r2SCAN+U run on RbCaPuCl6 in P-31c, trigonal finished: principal EFG component Vzz at the Rb site = -0.45 ×10²¹ V/m², η of the EFG at Rb = 0.57, Rb NQCC (absolute value) = 1.44 MHz, frequency of the uppermost Rb NQR line = 0.758 MHz, principal EFG component Vzz at the Ca site = 0.36 ×10²¹ V/m², η of the EFG at Ca = 0.43
r2SCAN run on Sc3CrB7 in Cmcm, orthorhombic finished: principal EFG component Vzz at the Cr site = 1.20 ×10²¹ V/m², η of the EFG at Cr = 0.75, Cr NQCC (absolute value) = 4.35 MHz, frequency of the uppermost Cr NQR line = 2.37 MHz
r2SCAN run on MgHf2Rh2 in P4/mbm, tetragonal finished: principal EFG component Vzz at the Mg site = 2.74 ×10²¹ V/m², η of the EFG at Mg = 0.00, Mg NQCC (absolute value) = 13.2 MHz, frequency of the uppermost Mg NQR line = 3.96 MHz, principal EFG component Vzz at the Hf site = 16.3 ×10²¹ V/m², η of the EFG at Hf = 0.55
r2SCAN run on Y2NiAl3 in P63/mmc, hexagonal finished: principal EFG component Vzz at the Al site = 1.26 ×10²¹ V/m², η of the EFG at Al = 0.77, Al NQCC (absolute value) = 4.45 MHz, frequency of the uppermost Al NQR line = 1.22 MHz
r2SCAN run on SrMgIn in C2/m, monoclinic finished: principal EFG component Vzz at the Sr site = 2.64 ×10²¹ V/m², η of the EFG at Sr = 0.54, Sr NQCC (absolute value) = 19.4 MHz, frequency of the uppermost Sr NQR line = 3.16 MHz, principal EFG component Vzz at the Mg site = 0.60 ×10²¹ V/m², η of the EFG at Mg = 0.19
r2SCAN run on AgAu6Al in P4/mmm, tetragonal finished: principal EFG component Vzz at the Ag site = 0.84 ×10²¹ V/m², η of the EFG at Ag = 0.00, principal EFG component Vzz at the Al site = -0.02 ×10²¹ V/m²
r2SCAN run on Nb6VMo in I4/mmm finished: principal EFG component Vzz at the V site = -0.02 ×10²¹ V/m², principal EFG component Vzz at the Mo site = -1.47 ×10²¹ V/m², η of the EFG at Mo = 0.00, Mo NQCC (absolute value) = 0.782 MHz, frequency of the uppermost Mo NQR line = 0.235 MHz
r2SCAN+U run on Mg5VO6 in C2/m, monoclinic finished: principal EFG component Vzz at the V site = 0.24 ×10²¹ V/m², η of the EFG at V = 0.25, V NQCC (absolute value) = 0.303 MHz, frequency of the uppermost V NQR line = 0.065 MHz
r2SCAN run on SrCaAs2O7 in P-1, triclinic finished: principal EFG component Vzz at the Sr site = -7.89 ×10²¹ V/m², η of the EFG at Sr = 0.92, Sr NQCC (absolute value) = 58.2 MHz, frequency of the uppermost Sr NQR line = 9.00 MHz, principal EFG component Vzz at the Ca site = -2.84 ×10²¹ V/m², η of the EFG at Ca = 0.98
r2SCAN+rVV10 run on HgIn4I2Cl2 in C2/m, monoclinic finished: principal EFG component Vzz at the I site = -13.8 ×10²¹ V/m², η of the EFG at I = 0.46, I NQCC (absolute value) = 230 MHz, frequency of the uppermost I NQR line = 66.5 MHz, principal EFG component Vzz at the Cl site = 3.40 ×10²¹ V/m², η of the EFG at Cl = 0.19
r2SCAN+U run on PbMnCr2O8 in C2/m, monoclinic finished: principal EFG component Vzz at the Pb site = -16.7 ×10²¹ V/m², η of the EFG at Pb = 0.51, principal EFG component Vzz at the Mn site = -1.14 ×10²¹ V/m², η of the EFG at Mn = 0.95, Mn NQCC (absolute value) = 9.08 MHz, frequency of the uppermost Mn NQR line = 2.42 MHz
r2SCAN+rVV10 run on C14H9Cl2NO in P21, monoclinic finished: principal EFG component Vzz at the O site = -14.4 ×10²¹ V/m², η of the EFG at O = 0.11, O NQCC (absolute value) = 8.89 MHz, frequency of the uppermost O NQR line = 2.66 MHz, principal EFG component Vzz at the N site = -8.63 ×10²¹ V/m², η of the EFG at N = 0.18
r2SCAN run on Ti6CoZn5 in Immm, orthorhombic finished: principal EFG component Vzz at the Co site = 1.15 ×10²¹ V/m², η of the EFG at Co = 0.13, Co NQCC (absolute value) = 11.7 MHz, frequency of the uppermost Co NQR line = 2.49 MHz
r2SCAN+rVV10 run on TmH2Br in R-3m, rhombohedral finished: principal EFG component Vzz at the Br site = 4.88 ×10²¹ V/m², η of the EFG at Br = 0.00, Br NQCC (absolute value) = 36.4 MHz, frequency of the uppermost Br NQR line = 18.2 MHz
r2SCAN run on ordered Ta0.5Nb0.5PdB in Amm2, orthorhombic finished: principal EFG component Vzz at the Ta site = -4.72 ×10²¹ V/m², η of the EFG at Ta = 0.30, Ta NQCC (absolute value) = 362 MHz, frequency of the uppermost Ta NQR line = 76.8 MHz, principal EFG component Vzz at the Nb site = -2.25 ×10²¹ V/m², η of the EFG at Nb = 0.52
r2SCAN run on bismuth dioxide in P42/mnm, tetragonal finished: principal EFG component Vzz at the Bi site = 18.7 ×10²¹ V/m², η of the EFG at Bi = 0.25, Bi NQCC (absolute value) = 191 MHz, frequency of the uppermost Bi NQR line = 31.7 MHz, principal EFG component Vzz at the O site = -11.4 ×10²¹ V/m², η of the EFG at O = 0.00
r2SCAN run on MgMnFe2C in P4/mmm, tetragonal finished: principal EFG component Vzz at the Mg site = 0.15 ×10²¹ V/m², η of the EFG at Mg = 0.23, Mg NQCC (absolute value) = 0.702 MHz, frequency of the uppermost Mg NQR line = 0.208 MHz, principal EFG component Vzz at the Mn site = -9.82 ×10²¹ V/m², η of the EFG at Mn = 0.01
r2SCAN run on Mn2GaC MAX phase finished: principal EFG component Vzz at the Mn site = -0.98 ×10²¹ V/m², η of the EFG at Mn = 0.00, Mn NQCC (absolute value) = 7.83 MHz, frequency of the uppermost Mn NQR line = 2.35 MHz, principal EFG component Vzz at the Ga site = -9.91 ×10²¹ V/m², η of the EFG at Ga = 0.00
r2SCAN run on La3Cu4Ge4 in Immm, orthorhombic finished: principal EFG component Vzz at the Cu site = -1.98 ×10²¹ V/m², η of the EFG at Cu = 0.50, Cu NQCC (absolute value) = 10.5 MHz, frequency of the uppermost Cu NQR line = 5.49 MHz
r2SCAN run on Au5ZnSb in P4/mmm, tetragonal finished: principal EFG component Vzz at the Zn site = -0.50 ×10²¹ V/m², η of the EFG at Zn = 0.00, Zn NQCC (absolute value) = 1.47 MHz, frequency of the uppermost Zn NQR line = 0.441 MHz, principal EFG component Vzz at the Sb site = 7.48 ×10²¹ V/m², η of the EFG at Sb = 0.00
r2SCAN+rVV10 run on C11H12ClFN2O2 in P-1, triclinic finished: principal EFG component Vzz at the Cl site = 36.1 ×10²¹ V/m², η of the EFG at Cl = 0.10, Cl NQCC (absolute value) = 71.3 MHz, frequency of the uppermost Cl NQR line = 35.7 MHz, principal EFG component Vzz at the F site = 27.2 ×10²¹ V/m², η of the EFG at F = 0.19
r2SCAN run on Ta2Mn2Ir2GaAl in P-4m2 finished: principal EFG component Vzz at the Mn site = 0.08 ×10²¹ V/m², η of the EFG at Mn = 0.93, Mn NQCC (absolute value) = 0.641 MHz, frequency of the uppermost Mn NQR line = 0.172 MHz, principal EFG component Vzz at the Ga site = 0.11 ×10²¹ V/m², η of the EFG at Ga = 0.00
r2SCAN run on Ta5Nb4Sn2 in P-1, triclinic finished: principal EFG component Vzz at the Sn site = 15.8 ×10²¹ V/m², η of the EFG at Sn = 0.61
r2SCAN+rVV10 run on Sr3TlBi2 in Immm, orthorhombic finished: principal EFG component Vzz at the Tl site = -32.9 ×10²¹ V/m², η of the EFG at Tl = 0.12, principal EFG component Vzz at the Bi site = -19.4 ×10²¹ V/m², η of the EFG at Bi = 0.38, Bi NQCC (absolute value) = 198 MHz, frequency of the uppermost Bi NQR line = 32.5 MHz
r2SCAN+rVV10 run on Ba4Ga2O in P21/m finished: principal EFG component Vzz at the O site = -1.22 ×10²¹ V/m², η of the EFG at O = 0.50, O NQCC (absolute value) = 0.757 MHz, frequency of the uppermost O NQR line = 0.217 MHz
r2SCAN+rVV10 run on K2CaYbBi2 in P-4m2, tetragonal finished: principal EFG component Vzz at the K site = -0.182 ×10²¹ V/m², η of the EFG at K = 0.50, K NQCC (absolute value) = 0.265 MHz, frequency of the uppermost K NQR line = 0.138 MHz, principal EFG component Vzz at the Ca site = 1.17 ×10²¹ V/m², η of the EFG at Ca = 0.00
r2SCAN run on Nb5Rh in Cmmm, orthorhombic finished: principal EFG component Vzz at the Rh site = 9.13 ×10²¹ V/m², η of the EFG at Rh = 0.46
r2SCAN run on La2Au3ZnSn4 in P-4m2, tetragonal finished: principal EFG component Vzz at the La site = 5.03 ×10²¹ V/m², η of the EFG at La = 0.11, La NQCC (absolute value) = 25.1 MHz, frequency of the uppermost La NQR line = 5.37 MHz, principal EFG component Vzz at the Zn site = -4.33 ×10²¹ V/m², η of the EFG at Zn = 0.00
r2SCAN run on EuNb8O14 in Pbam, orthorhombic finished: principal EFG component Vzz at the Eu site = -11.6 ×10²¹ V/m², η of the EFG at Eu = 0.26, Eu NQCC (absolute value) = 254 MHz, frequency of the uppermost Eu NQR line = 75.3 MHz
r2SCAN run on double antiperovskite Na6OSI2 finished: principal EFG component Vzz at the I site = 0.00 ×10²¹ V/m²
r2SCAN+rVV10 run on Fr3AuCl2 in Immm, orthorhombic finished: principal EFG component Vzz at the Cl site = -0.084 ×10²¹ V/m², η of the EFG at Cl = 0.91, Cl NQCC (absolute value) = 0.166 MHz, frequency of the uppermost Cl NQR line = 0.094 MHz
r2SCAN run on Cr21Fe2C6 in Fm-3m finished: principal EFG component Vzz at the Fe site = 0.00 ×10²¹ V/m², principal EFG component Vzz at the C site = 0.54 ×10²¹ V/m², η of the EFG at C = 0.18